DFT results

At the HSE06 level, the (10-10) surface of Y2RhGa3 (space group P63/mmc) (4.7 Å film) shows an electronic DOS in a window of about ±0.2 eV centered on the Fermi energy of 0.614 states/eV per atom.
At the r2SCAN level, a (110) surface slab of Sc₄Ru₃Si (about 9 Å thick, orientation given in the ordered crystal's axes, with osmium in place of the outermost ruthenium) shows an electronic DOS in a window of about ±0.2 eV centered on the Fermi energy of 0.788 states/eV per atom.
At the optB86b-vdW level, tetragonal Y₃PdAg₂(110) (space group P4/mmm, #123) (5.0 Å thick) shows an electronic DOS in a window of about ±0.2 eV centered on the Fermi energy of 0.994 states/eV per atom.
At the HSE06 level, the (10-10) surface of Zr6PdSe2 (space group P-62m) (6.4 Å film) shows an electronic DOS in a window of about ±0.2 eV centered on the Fermi energy of 1.142 states/eV per atom.
According to HISS, TlSe-type InGaSe₂(100) (space group I4/mcm, #140) (8.1 Å thick) has an electronic DOS in a window of about ±0.2 eV centered on the Fermi energy of 0.062 states/eV per atom.
According to BEEF-vdW, Nb3B2 (space group P4/mbm) has an electronic DOS in a window of about ±0.2 eV centered on the Fermi energy of 0.271 states/eV per atom.
According to r2SCAN, tetragonal ScRhPtIn(100) (space group I-4m2, #119) (10.7 Å thick) has an electronic DOS in a window of about ±0.2 eV centered on the Fermi energy of 0.411 states/eV per atom.
At the PBEsol level, hexagonal SrPt₃Si₂(10-10) (space group P6₃/mmc, #194) (10.9 Å thick) shows an electronic DOS in a window of about ±0.2 eV centered on the Fermi energy of 0.532 states/eV per atom.
At the HSE06 level, the (100) surface of Hf2Te (space group C2/m) (7.5 Å film) shows an electronic DOS in a window of about ±0.2 eV centered on the Fermi energy of 0.504 states/eV per atom.
At the r2SCAN level, the (111) surface of RuIr3 (space group Pm-3m) (4.4 Å film) (remark: doubtful) shows an electronic DOS in a window of about ±0.2 eV centered on the Fermi energy of 1.565 states/eV per atom.
At the BLYP level, the (0001) surface of Mg2PdAl (space group P63/mmc) (8.6 Å film) shows an electronic DOS in a window of about ±0.2 eV centered on the Fermi energy of 0.325 states/eV per atom.
At the HSE06 level, cubic Hf₂Rh₆C(111) (space group Fm-3m, #225) (18.3 Å thick) shows an electronic DOS in a window of about ±0.2 eV centered on the Fermi energy of 0.605 states/eV per atom.